Calculated properties

Q: What does B2GP-PLYP-D3(BJ)//ωB97X-D3(BJ) give for the gas-phase dissociative electron attachment e⁻ + Mg(NEtMe)2 → Mg(NEtMe)⁻ + NEtMe (remark: not checked against measurements)?
A: The minimum energy thermochemically required for the reaction at 0 K is 1.94 eV.

Q: What does ωB97M-V//ωB97X-D3(BJ) give for the gas-phase ion-pair formation e⁻ + P(iPr)3 → P(iPr)2⁻ + iPr⁺ + e⁻ (remark: not checked against measurements)?
A: The minimum energy thermochemically required for the reaction at 0 K is 9.12 eV.

Q: What does r2SCAN-D4//ωB97X-D3(BJ) give for the gas-phase dissociative ionization e⁻ + TiCl3(SMe) → TiCl3 + SMe⁺ (rearranged) + 2 e⁻ (remark: not checked against measurements)?
A: The minimum energy thermochemically required for the reaction at 0 K is 10.89 eV.

Task: estimate the B2GP-PLYP-D3(BJ)//ωB97X-D3(BJ) result for the gas-phase ion-pair formation e⁻ + Ru(CO)4(py) → Ru(CO)3(py)⁻ + CO⁺ + e⁻ (py: pyridine) (remark: not checked against measurements).
Answer: minimum energy thermochemically required for the reaction at 0 K 14.23 eV

Task: estimate the PBE0-D3(BJ)//ωB97X-D3(BJ) result for the gas-phase dissociative electron attachment e⁻ + Nb(tBu)F4 → Nb(tBu)F3⁻ + F (remark: not checked against measurements; a ground state's spin is unsure).
Answer: minimum energy thermochemically required for the reaction at 0 K 4.48 eV

Task: estimate the CCSD(T)//ωB97X-D3(BJ) result for the gas-phase dissociative ionization e⁻ + Zr(NMe2)2 → Zr(NMe2)⁺ (rearranged) + NMe2 + 2 e⁻ (remark: not checked against measurements; a ground state's spin is unsure).
Answer: minimum energy thermochemically required for the reaction at 0 K 9.71 eV

Task: estimate the B2GP-PLYP-D3(BJ)//ωB97X-D3(BJ) result for the Pt(CO)3⁺ + pyridine + 2 e⁻ channel of gas-phase electron-impact ionization of Pt(CO)3(py) (py: pyridine) (remark: not checked against measurements).
Answer: minimum energy thermochemically required for the reaction at 0 K 9.12 eV

Q: What does CCSD(T)//ωB97X-D3(BJ) give for the gas-phase dissociative electron attachment e⁻ + BMe2(dmae) → BMe2 + dmae⁻ (dmae: 2-dimethylaminoethoxo) (remark: not checked against measurements)?
A: The minimum energy thermochemically required for the reaction at 0 K is 4.26 eV.

Q: What does CCSD(T)//ωB97X-D3(BJ) give for the gas-phase dissociative electron attachment e⁻ + AcOnBu → CH3C(O)OCH2 + nPr⁻ (parent molecule: butyl acetate) (remark: not checked against measurements; a structure keeps a stray imaginary mode)?
A: The minimum energy thermochemically required for the reaction at 0 K is 3.81 eV.

Task: estimate the CCSD(T)//ωB97X-D3(BJ) result for the gas-phase dissociative ionization e⁻ + ZnEt(iPr) → Zn(iPr)⁺ + C2H5 + 2 e⁻ (remark: not checked against measurements).
Answer: minimum energy thermochemically required for the reaction at 0 K 9.60 eV

Task: estimate the r2SCAN-D4//ωB97X-D3(BJ) result for the gas-phase dissociative ionization e⁻ + LaCl3(PMe3) → LaCl3⁺ + PMe3 + 2 e⁻ (remark: not checked against measurements).
Answer: minimum energy thermochemically required for the reaction at 0 K 11.13 eV

Q: What does ωB97M-V//ωB97X-D3(BJ) give for the gas-phase dissociative electron attachment e⁻ + LaCp2H → LaCp2 + H⁻ (remark: not checked against measurements)?
A: The minimum energy thermochemically required for the reaction at 0 K is 2.26 eV.

Q: What does PBE0-D3(BJ)//ωB97X-D3(BJ) give for the gas-phase dissociative electron attachment e⁻ + Co(CO)2(NO)(PMe3) → Co(CO)2(PMe3)⁻ + NO (remark: not checked against measurements; the double hybrid and the other functionals disagree)?
A: The minimum energy thermochemically required for the reaction at 0 K is 1.41 eV.

Task: estimate the CCSD(T)//ωB97X-D3(BJ) result for the gas-phase dissociative ionization e⁻ + Mg(OEt)2 → Mg(OEt)⁺ + OEt + 2 e⁻ (remark: not checked against measurements; a structure keeps a stray imaginary mode).
Answer: minimum energy thermochemically required for the reaction at 0 K 11.44 eV

Q: What does r2SCAN-D4//ωB97X-D3(BJ) give for the gas-phase dissociative electron attachment e⁻ + Nb(O)Et3 → NbEt3 + O⁻ (remark: not checked against measurements)?
A: The minimum energy thermochemically required for the reaction at 0 K is 6.44 eV.

Q: What does CCSD(T)//ωB97X-D3(BJ) give for the gas-phase dissociative electron attachment e⁻ + LaH(iPr)2 → LaH(iPr) + iPr⁻ (remark: not checked against measurements)?
A: The minimum energy thermochemically required for the reaction at 0 K is 2.75 eV.

Q: What does CCSD(T)//ωB97X-D3(BJ) give for the gas-phase dissociative ionization e⁻ + SnH(NMe2)2 → Sn(NMe2)2 + H⁺ + 2 e⁻ (remark: not checked against measurements)?
A: The minimum energy thermochemically required for the reaction at 0 K is 14.71 eV.

Task: estimate the PBE0-D3(BJ)//ωB97X-D3(BJ) result for the gas-phase dissociative electron attachment e⁻ + PdH(hfac) → PdH⁻ + hfac (hfac: hexafluoroacetylacetonato) (remark: not checked against measurements).
Answer: minimum energy thermochemically required for the reaction at 0 K 1.63 eV

Task: estimate the B2GP-PLYP-D3(BJ)//ωB97X-D3(BJ) result for the gas-phase dissociative electron attachment e⁻ + Te(tBu)Cl → Te(tBu)⁻ + Cl (remark: not checked against measurements).
Answer: minimum energy thermochemically required for the reaction at 0 K 0.93 eV

Task: estimate the r2SCAN-D4//ωB97X-D3(BJ) result for the gas-phase dissociative electron attachment e⁻ + Hf(CF3)(NMe2)3 → Hf(CF3)(NMe2)2 + NMe2⁻ (remark: not checked against measurements).
Answer: minimum energy thermochemically required for the reaction at 0 K 3.66 eV

Task: estimate the r2SCAN-D4//ωB97X-D3(BJ) result for electron-impact ion-pair formation from gas-phase WCl5(NiPr2) yielding WCl5⁻ and rearranged NiPr2⁺ (remark: not checked against measurements).
Answer: minimum energy thermochemically required for the reaction at 0 K 3.54 eV

Q: What does B2GP-PLYP-D3(BJ)//ωB97X-D3(BJ) give for the gas-phase dissociative ionization e⁻ + CoCp(PF3) → Co(PF3) + Cp⁺ + 2 e⁻ (remark: not checked against measurements)?
A: The minimum energy thermochemically required for the reaction at 0 K is 11.68 eV.

Q: What does CCSD(T)//ωB97X-D3(BJ) give for the gas-phase dissociative ionization e⁻ + BMe3(NHMe2) → BMe2(NHMe2) + CH3⁺ + 2 e⁻ (remark: not checked against measurements)?
A: The minimum energy thermochemically required for the reaction at 0 K is 13.90 eV.

Q: What does CCSD(T)//ωB97X-D3(BJ) give for the electron-induced loss of a singly charged oxygen cation from gas-phase OsOF4 leaving neutral OsF4 and 2 free electrons (remark: not checked against measurements; some of this molecule's thresholds have a large triples correction; a ground state's spin is unsure)?
A: The minimum energy thermochemically required for the reaction at 0 K is 18.25 eV.